Computed values

low-density amorphous structure of InGaZnO4 at 4.75 grams per cubic centimetre, O atom (bonded to 1 In and 2 Ga at 1.86 to 2.12 Å), defect-free, melt-quenched sample 6 by r²SCAN (remark: such values missed their lab check; a learned potential made the glass) → quadrupole coupling C_Q of ¹⁷O 5.10 MHz, field-gradient asymmetry η 0.26
In-Ga-O in the amorphous phase (In:Ga at. ratio 3:1), O atom (bonded to 4 In; 3.29 Å from the defect) at an O vacancy (charge +2; the missing O was bonded to 3 In; nearest metals In at 2.2 Å, In at 2.3 Å, In at 2.3 Å, In at 3.6 Å and In at 3.6 Å) by LAK on r2SCAN geometries (remark: such values missed their lab check; a learned potential made the glass) → quadrupole coupling C_Q of ¹⁷O 2.29 MHz
am-Ga2O3, O atom (neighbours Ga at 1.89 Å (which has 5 O), Ga at 2.05 Å (5 O), Ga at 2.07 Å (4 O), Ga at 2.16 Å (5 O); 3.45 Å from the defect) at an O vacancy (charge +2; the missing O was bonded to 3 Ga; nearest metals Ga at 2.4 Å, Ga at 2.5 Å, Ga at 2.6 Å, Ga at 3.5 Å and Ga at 3.5 Å) by HSE06 on r2SCAN geometries (remark: such values missed their lab check; a learned potential made the glass; includes a lasting rearrangement of the glass) → quadrupole coupling C_Q of ¹⁷O 3.66 MHz, field-gradient asymmetry η 0.87